Simulation summary

Crystal, Case, Method, Remark, Result
reaction cyclo[C(CH(CH3)2)CHCH2C(CH3)CHCH]* → cymene* + H* on Ru(10-15), cymene: p-cymene, RPBE//rev-vdW-DF2, not checked against measurements, "reaction energy relative to isolated adsorbed species, without coadsorbate interactions -0.36 eV"
surface reaction CH₃C(C)CH₂_ads → CH₃C(C)CH_ads + H_ads on single-crystal Rh(111), -, rev-vdW-DF2, not checked against measurements, "reaction energy relative to isolated adsorbed species, without coadsorbate interactions -0.02 eV"
amorphous SiO₂ with 4.1 OH per 100 Å² of surface, "reaction O-H* + Mo(PhEt)2 → O-Mo(PhEt)(PhEt·H)* (Mo(PhEt)2 = bis(ethylbenzene)molybdenum) at a full inhibitor layer of butylphosphonic acid (bound by BuPO3H2 + OH* → PC4H10O3* + H2O; 3.4 per nm²), less one molecule per cell,, in-plane cell area 1.45 nm²", optB88-vdW//r2SCAN+rVV10, not checked against measurements; a spectator ligand has slipped on or left its metal; one patch of a glass that a learned potential made; the slab has a lower form, ΔEr for forming the adsorbed products from the non-interacting reactants -0.35 eV
Mo(110) with 3.6 Cl/nm² on the terrace, "etch step *MoCl2 + *Cl → MoCl3(g) (the Mo is an adatom, and takes Cl from the terrace), 1.12 nm² slab cell", rev-vdW-DF2//r2SCAN+rVV10, not checked against measurements, reaction energy to the adsorbed product in its most stable configuration found 0.96 eV
W(110) with 0.9 F/nm² on the terrace, "etch step *WOF3 + *F → WOF4(g) (the W is an adatom, and takes F from the terrace), 1.13 nm² slab cell", RPBE//r2SCAN+rVV10, not checked against measurements, ΔE_rxn including desorption of the products 1.97 eV; reaction energy with the products still adsorbed 0.62 eV; energy of the desorbed gaseous product relative to its adsorbed state 1.35 eV
reaction between adsorbed Si₃H₈ and one fluorine adatom yielding surface-bound SiH₃SiH₂SiH₂ and HF on the Si-terminated (011) face of PtSi (axes chosen so that b < a < c), -, rev-vdW-DF2, not checked against measurements, "reaction energy relative to isolated adsorbed species, without coadsorbate interactions 0.84 eV"
F-terminated TiN(111) (a full F monolayer on the sites of the next N layer), "reaction Ru(tmm)(CO)3 → Ru(tmm)(CO)2* + CO (Ru(tmm)(CO)3 = tricarbonyl(trimethylenemethane)ruthenium), in-plane cell area 0.93 nm²", optB88-vdW//r2SCAN+rVV10, not checked against measurements, "overall reaction energy, separated reactants to separated products 1.21 eV"
otherwise H-covered Si(110), "reaction BH2* + H* → BH* + H2(g) (elimination from an adsorbed fragment; the group's H leaves with the other site's H, and its B atom bonds to that site) at two bonded surface atoms (Si-BH2 and Si-H), 1.25 nm² cell", HSE06-D3(BJ)//r2SCAN+rVV10 with a CCSD(T) cluster correction, not checked against measurements, "energy of reaction including desorption of the gaseous product 2.07 eV; reaction energy (to the adsorbed products, before desorption) 2.02 eV; energy change on desorption of the product molecule (adsorbed → gas) 0.05 eV"